DFT (LDA) run on GaIn3Mg2O8 in #166, zinc on the indium site, 1 out of 12 finished: total spin moment ms of the cell = 1 μ_B, maximum site-projected spin moment = 0.114 μ_B
DFT-PBEsol run on Mo13W2 in #2, (100) face, 10.2 Å thin film finished: calculated bandgap = 0.0 eV
DFT-r2SCAN run on h-InO3Y, calcium on the yttrium site (site 2 of 2), 1 out of 6 finished: total spin moment ms of the cell = 1.001 μ_B, maximum site-projected spin moment = 0.096 μ_B
DFT-HSE06 run on CCrMoSi2Y2 in #8, manganese on the chromium site, 1 out of 4 (remark: doubtful) finished: ΔE_sub = -1.5 eV